In1 N8 Sc1 Y6 (C2/m), (001) biaxial strain, ε = +2% / PET-OMat-S (machine-learned potential) / energy difference ΔE with respect to the unstrained lattice: 11.54 meV per atom / average in-plane normal stress (+ tensile, − compressive): 6.348 GPa
Ta2O5 (tantalum pentoxide) (Cmmm), +2% [010] uniaxial strain / PET-OMAD-S (machine-learned potential) / energy difference ΔE with respect to the unstrained lattice: 4.201 meV per atom / uniaxial stress σ (positive in tension): 4.872 GPa
3C-silicon carbide (F-43m), biaxially strained by +2% in the (001) plane, cell otherwise fixed / MS2 / energy difference ΔE with respect to the unstrained lattice: 12.95 meV per atom / average in-plane normal stress (+ tensile, − compressive): 10.21 GPa
WMoO6 (Pm), +0.75% shear strain between [100] and [010] / rev-vdW-DF2 / energy difference ΔE with respect to the unstrained lattice: 0.160 meV per atom / shear stress τ: 0.545 GPa
InGa3Te2Se2 (P3m1), -1.6% biaxial strain in the (0001) plane / PBE+D4 / energy difference ΔE with respect to the unstrained lattice: 4.169 meV per atom / average in-plane normal stress (+ tensile, − compressive): -1.521 GPa
Cr1 Fe3 O6 (R3), (0001) biaxial strain, ε = -2% / rigid-ion Morse (force field) / energy difference ΔE with respect to the unstrained lattice: 9.990 meV per atom / average in-plane normal stress (+ tensile, − compressive): -8.511 GPa
Nb2C (P-3m1), +1% biaxial strain in the (0001) plane / MACE-MPA-0 (machine-learned potential) / energy difference ΔE with respect to the unstrained lattice: 3.721 meV per atom / average in-plane normal stress (+ tensile, − compressive): 4.163 GPa
ordered Mg0.5Zn0.5O (P3m1), (0001) biaxial strain, ε = +2% / rigid-ion Morse (force field) / energy difference ΔE with respect to the unstrained lattice: 3.578 meV per atom / average in-plane normal stress (+ tensile, − compressive): 2.026 GPa
Li1 S6 Sb1 Ti2 (R3), +0.75% [0001] uniaxial strain / PBE / energy difference ΔE with respect to the unstrained lattice: 0.178 meV per atom / uniaxial stress σ (positive in tension): 0.398 GPa
TiSiO4 (titanium orthosilicate) (Cmmm), (010) biaxial strain, ε = +0.5% / PET-MAD-S 1.6 (machine-learned potential) / energy difference ΔE with respect to the unstrained lattice: 1.094 meV per atom / average in-plane normal stress (+ tensile, − compressive): 3.846 GPa
scheelite-type zirconium silicate, (100) biaxial strain, ε = -1% / rigid-ion Morse (force field) / energy difference ΔE with respect to the unstrained lattice: 3.126 meV per atom / average in-plane normal stress (+ tensile, − compressive): -5.163 GPa
ordered CdS0.5Se0.5 (P-4m2), (001) biaxial strain, ε = +1.5% / r2SCAN / energy difference ΔE with respect to the unstrained lattice: 1.511 meV per atom / average in-plane normal stress (+ tensile, − compressive): 0.636 GPa
Bi1 Na1 Te2 (I41/amd), +2.25% shear, axes [110] and [001] / LDA (remark: doubtful: the cells may differ in a second way, such as a distortion that only some of them made, so their differences needn't come from the stated change) / energy difference ΔE with respect to the unstrained lattice: 0.102 meV per atom / shear stress τ: 0.222 GPa
Mg6 S4 Sn1 Te3 (Immm), (001) biaxial strain, ε = +0.5% / PBEsol / energy difference ΔE with respect to the unstrained lattice: 0.405 meV per atom / average in-plane normal stress (+ tensile, − compressive): 0.611 GPa
Ga1 Nd1 (Cmcm), (010) biaxial strain, ε = -1% / PET-OMat-S (machine-learned potential) / energy difference ΔE with respect to the unstrained lattice: 1.400 meV per atom / average in-plane normal stress (+ tensile, − compressive): -0.838 GPa
CdSnO3 (R32), +3% biaxial strain in the (11-20) plane, other dimensions held / PBE+D3 / energy difference ΔE with respect to the unstrained lattice: 20.70 meV per atom / average in-plane normal stress (+ tensile, − compressive): 7.600 GPa